Calculated properties

FeCo6 [C2/m] was studied in r²SCAN, where its smallest cobalt–cobalt separation d_min equals 2.42 Å and its Fe–Co nearest-neighbor distance equals 2.42 Å.
Within r²SCAN+rVV10, C₁₄H₁₄N₂O [P1̄, no. 2] is found to have a C–H nearest-neighbor distance of 1.08 Å, a C–N nearest-neighbor distance of 1.16 Å, a C–O nearest-neighbor distance of 1.23 Å and a smallest carbon–carbon separation d_min of 1.36 Å.
Within r²SCAN, Ti2TaNb2B6 [Cmmm] is found to have a smallest boron–boron separation d_min of 1.81 Å, a Ti–B nearest-neighbor distance of 2.33 Å, a Nb–B nearest-neighbor distance of 2.39 Å and a Ta–B nearest-neighbor distance of 2.43 Å.
Within r²SCAN, La₄Cu₃Si [Pmm2, no. 25] is found to have a Cu–Si nearest-neighbor distance of 2.51 Å, a smallest copper–copper separation d_min of 2.52 Å, a La–Cu nearest-neighbor distance of 3.07 Å and a La–Si nearest-neighbor distance of 3.14 Å.
Within r²SCAN, In2Cr2TiS6 [C2/m] is found to have a Cr–S nearest-neighbor distance of 2.42 Å, a Ti–S nearest-neighbor distance of 2.44 Å and an In–S nearest-neighbor distance of 3.07 Å.
Within r²SCAN, TaWIr₆ [P6̄m2, no. 187] is found to have a smallest iridium–iridium separation d_min of 2.71 Å, a W–Ir nearest-neighbor distance of 2.72 Å and a Ta–Ir nearest-neighbor distance of 2.74 Å.
V₂NiAl [P4/mmm, no. 123] was studied in r²SCAN, where its Ni–Al nearest-neighbor distance equals 2.49 Å and its smallest vanadium–vanadium separation d_min equals 2.49 Å.
Cr₂Rh₂C [R3̄m, no. 166] was studied in r²SCAN, where its Cr–C nearest-neighbor distance equals 1.96 Å and its Cr–Rh nearest-neighbor distance equals 2.58 Å.